DFT results

| Compound | Symmetry | System | Theory | Remark | Directionally averaged hole effective mass (harmonic mean) [m_0] |
|---|---|---|---|---|---|
| ordered Ba₀.₅Sr₀.₅ZrO₃ | No. 63 | (001) plane strained biaxially by +0.8% | mBJ | doubtful | 4.180 |
| orthorhombic La₂Ti₂O₇ | No. 36 | +2.4% shear deformation between [010] and [100] | GGA-PBEsol | doubtful | 3.486 |
| HfSnO4 | R-3m | - | LAK | - | 1.120 |
| LaLuAl₂O₆ | No. 146 | - | optB88-vdW | doubtful | 1.718 |
| ZnHfF6 | Fm-3m | - | LDA | doubtful | 1.148 |
| ordered Ga₀.₆₂₅Al₀.₃₇₅Te | No. 156 | - | LDA | doubtful: the gap is so narrow that the bands may be inverted | 0.177 |
| ordered AgTa₀.₅Nb₀.₅O₃ | No. 146 | (0001) plane strained biaxially by +4.5% | optB86b-vdW | doubtful | 2.412 |
| ordered Cd₀.₂₅Zn₀.₇₅S₀.₅Te₀.₅ | No. 115 | - | r²SCAN | doubtful | 0.289 |